According to PET-OMat-S (machine-learned potential), Cs2ZnSnI6 [P4/m] has a V/N of 44 A^3/atom.
According to vdW-DF, C1 N2 Ta2 Ti1 [Cm, #8] has a V/N of 12 A^3/atom.
At the PBE+U level, Ca2 Mn2 O7 Si1 [P2_1, #4] shows a V/N of 13 A^3/atom.
At the CHGNet 0.3.0 (machine-learned potential) level, Zr2AsN2 [I4/mmm] (at 2 GPa) shows a V/N of 15 A^3/atom.